Simulation summary

With DFT (PBE), we obtain for the (11-20) surface of CuPt-ordered Ga2PAs in R3m (6.0 Å film) an electron affinity of 4.78 eV.